DFT results

Formula	System	Functional	Remark	Molecular adsorption energy (negative if bound) [eV]
amorphous HfO2 with 6.7 OH per nm²	HfCl4 adsorbed on a full inhibitor layer of hexafluoroacetylacetone (enol) (bound by Hhfac + OH* → C5HO2F6* + H2O; 2.5 per nm²), less one molecule per cell,, 1.19 nm² cell	HSE06-D3(BJ)//r²SCAN+rVV10	not checked against measurements; includes a rearrangement of the surface; one patch of a glass that a learned potential made; the reference layer relaxed to a lower form	-1.64